Crystal & Symmetry & Method & Result \\
\hline
PdZrTe3 & P21/m & r²SCAN+rVV10 & mean Bader basin volume (Pd) 19.7 Å³; mean Bader basin volume (Zr) 14.8 Å³; mean Bader basin volume (Te) 34.2 Å³ \\
GaTeSe$_2$ & P1 & r²SCAN+rVV10 & mean Bader basin volume (Ga) 14.7 Å³; mean Bader basin volume (Te) 36.7 Å³; mean Bader basin volume (Se) 33.6 Å³ \\
Sr$_2$PtAu$_3$Al$_4$ & P-4m2 & r2SCAN meta-GGA & mean Bader basin volume (Sr) 18.4 Å³; mean Bader basin volume (Pt) 30.2 Å³; mean Bader basin volume (Au) 34.5 Å³; mean Bader basin volume (Al) 9.6 Å³ \\
Ba$_2$CuIn$_4$Ga$_3$ & P-4m2 & r2SCAN meta-GGA & mean Bader basin volume (Ba) 28.0 Å³; mean Bader basin volume (Cu) 20.5 Å³; mean Bader basin volume (In) 26.8 Å³; mean Bader basin volume (Ga) 24.1 Å³ \\
Hf$_3$NbRu$_4$ & Pmmm & r2SCAN meta-GGA & mean Bader basin volume (Hf) 12.7 Å³; mean Bader basin volume (Nb) 13.8 Å³; mean Bader basin volume (Ru) 20.1 Å³ \\
SrN & C2/m & r2SCAN meta-GGA & mean Bader basin volume (Sr) 22.1 Å³; mean Bader basin volume (N) 20.6 Å³ \\
Pt$_8$Ge$_2$B & C2/m & r2SCAN meta-GGA & mean Bader basin volume (Pt) 17.4 Å³; mean Bader basin volume (Ge) 11.0 Å³; mean Bader basin volume (B) 5.9 Å³ \\
TlScSn$_2$Br$_8$ & P-1 & r²SCAN+rVV10 & mean Bader basin volume (Tl) 31.9 Å³; mean Bader basin volume (Sc) 10.4 Å³; mean Bader basin volume (Sn) 25.1 Å³; mean Bader basin volume (Br) 35.3 Å³ \\
magnetoplumbite-type SrAl$_{12}$O$_{19}$ & - & r2SCAN meta-GGA & mean Bader basin volume (Sr) 15.4 Å³; mean Bader basin volume (Al) 3.3 Å³; mean Bader basin volume (O) 12.6 Å³ \\
CuPSe$_3$ & C2/m & r²SCAN+rVV10 & mean Bader basin volume (Cu) 12.6 Å³; mean Bader basin volume (P) 14.7 Å³; mean Bader basin volume (Se) 28.3 Å³ \\
Sc$_2$W$_3$Si$_4$ & P2$_1$/c & r2SCAN meta-GGA & mean Bader basin volume (Sc) 10.6 Å³; mean Bader basin volume (W) 17.2 Å³; mean Bader basin volume (Si) 16.7 Å³ \\
Ag$_2$P$_3$ & C2/m & r2SCAN meta-GGA & mean Bader basin volume (Ag) 20.9 Å³; mean Bader basin volume (P) 18.7 Å³ \\
La$_2$Ag$_3$In$_4$Al & P-4m2 & r2SCAN meta-GGA & mean Bader basin volume (La) 25.2 Å³; mean Bader basin volume (Ag) 24.3 Å³; mean Bader basin volume (In) 25.4 Å³; mean Bader basin volume (Al) 17.7 Å³ \\
SrLaSbTe & R3m & r²SCAN+rVV10 & mean Bader basin volume (Sr) 20.9 Å³; mean Bader basin volume (La) 24.4 Å³; mean Bader basin volume (Sb) 49.8 Å³; mean Bader basin volume (Te) 49.6 Å³ \\
Bi6AtO12 & R-3 & r²SCAN+rVV10 & mean Bader basin volume (Bi) 18.8 Å³; mean Bader basin volume (At) 13.3 Å³; mean Bader basin volume (O) 14.7 Å³ \\
RhIr & C2/m & r2SCAN meta-GGA & mean Bader basin volume (Rh) 13.2 Å³; mean Bader basin volume (Ir) 14.7 Å³ \\
LiDyTe$_2$ & P-3m1 & r²SCAN+rVV10 & mean Bader basin volume (Li) 4.1 Å³; mean Bader basin volume (Dy) 17.5 Å³; mean Bader basin volume (Te) 45.4 Å³ \\
VCr$_5$Ge$_2$ & P-4m2 & r2SCAN meta-GGA & mean Bader basin volume (V) 9.9 Å³; mean Bader basin volume (Cr) 11.0 Å³; mean Bader basin volume (Ge) 15.4 Å³ \\
Hf$_2$CoZn & P4/mmm & r2SCAN meta-GGA & mean Bader basin volume (Hf) 15.3 Å³; mean Bader basin volume (Co) 18.8 Å³; mean Bader basin volume (Zn) 18.1 Å³ \\
Sc$_4$Ru$_2$Sn$_5$ & P2/m & r2SCAN meta-GGA & mean Bader basin volume (Sc) 11.6 Å³; mean Bader basin volume (Ru) 23.1 Å³; mean Bader basin volume (Sn) 28.4 Å³ \\
KSe$_3$ & C2 & r²SCAN+rVV10 & mean Bader basin volume (K) 22.0 Å³; mean Bader basin volume (Se) 33.2 Å³ \\
Hf$_2$Co$_2$PdAl$_5$ & P4/mbm & r2SCAN meta-GGA & mean Bader basin volume (Hf) 14.6 Å³; mean Bader basin volume (Co) 23.1 Å³; mean Bader basin volume (Pd) 22.7 Å³; mean Bader basin volume (Al) 10.6 Å³ \\
Sr$_2$Pd$_4$ZnGe$_3$ & P-4m2 & r2SCAN meta-GGA & mean Bader basin volume (Sr) 18.2 Å³; mean Bader basin volume (Pd) 21.9 Å³; mean Bader basin volume (Zn) 15.5 Å³; mean Bader basin volume (Ge) 19.2 Å³ \\
KNa$_2$BiCl$_6$ & R3 & r²SCAN+rVV10 & mean Bader basin volume (K) 21.3 Å³; mean Bader basin volume (Na) 9.2 Å³; mean Bader basin volume (Bi) 20.9 Å³; mean Bader basin volume (Cl) 35.6 Å³ \\